First-principles data

DFT (r2SCAN) run on Ge1 In2 O7 Si1 [#8], +1.5% (100) biaxial strain, out-of-plane dimension fixed finished: calculated minimum vertical band gap = 2.932 eV
DFT (LDA) run on Cs4WTeO6 [P3] finished: mean atomic volume = 25.0 A^3/atom
SevenNet-0 (machine-learned potential) run on Ba1 Pt5 [#191], -0.75% (0001) biaxial strain finished: mean atomic volume = 19.8 A^3/atom
DFT (PBE) run on BeGa2O4 [P21/m], +3.6% biaxial strain in the (001) plane finished: longest Ga–X distance (X = first-shell neighbor) = 1.922 Å, lattice strain perpendicular to the (001) planes = -3.595 %